Calculated properties

HSE06 with spin-orbit coupling run on In2GeSe (I-42d) finished: excess of the least direct gap over the band gap by HSE06 with spin-orbit coupling = 0.00 eV, narrowing of HSE06's band gap by spin-orbit coupling = 0.10 eV